Computed values

monoclinic Hf$_{3}$S$_{4}$Se$_{2}$ in #12, nanosheet, 1 monolayer; PBE+D3(BJ); cleaving energy: 0.39 J/m^2
monoclinic BaSr$_{2}$Ca$_{3}$Hg$_{4}$ in #6; MACE-MPA-0 (machine-learned potential); cell volume per atom: 34.8 A^3/atom
monoclinic Ag$_{3}$Zn in #12; PET-OMat-S (machine-learned potential); softest optical mode frequency at q = 0 (negative if unstable): 50.38 1/cm
monoclinic SnGe$_{3}$Se$_{3}$Te in #6, neutral tellurium vacancy defect, 32-atom supercell, elemental reference states; PET-OMAD-S (machine-learned potential) (remark: doubtful: it includes the strain energy of another functional's geometry); E$_{f}$: 2.18 eV
tetragonal Li$_{4}$SrSe$_{2}$I$_{2}$ in #123, neutral iodine vacancy defect (4-fold site), 36 atoms/cell; mBJ; theoretical maximum bandgap in the neighbourhood of the Fermi energy: 1.579 eV; theoretical energy gap between occupied and unoccupied states: 1.398 eV
hexagonal BaAl$_{2}$P$_{2}$ in #194, germanium incorporated on the phosphorus sublattice, x_Ge = 25%; DFT (PBE); lattice constant a: 4.036 Å; mean dopant–neighbour distance over the 3 closest atoms: 2.492 Å; relative change in volume per atom: 3.123 %
trigonal Pt$_{4}$AlTlP$_{3}$I$_{3}$ in #156; PET-OMAD-S (machine-learned potential); modulus of rigidity (Hill average): 25.41 GPa; Young's modulus E in the Hill approximation: 66.77 GPa; C$_{11}$: 115.3 GPa; C$_{12}$: 48.56 GPa; C$_{13}$: 38.53 GPa; C$_{33}$: 73.48 GPa
tetragonal In$_{2}$AlAs$_{3}$ in #119, (100) slab, 6.3 Å thick film; DFT (PBEsol); theoretical minimum direct energy gap: 0.740 eV